crystal, space group, system, theory, N-O bond distance at the defect site [angstrom]
HfZrO4 (hafnium zirconium oxide), "Pc, monoclinic", "pair made of La replacing Zr and N replacing O, polar orthorhombic phase, Hf and Zr in alternate (001) planes, charge 0, at a 3-fold site of O, C1 symmetry", HSE06 at r2SCAN's lattice, 1.506